{"compound": "LaO6OsRb2", "space_group": "Fm-3m", "method": "r2SCAN", "cell volume per atom [Å^3/atom]": 15.7}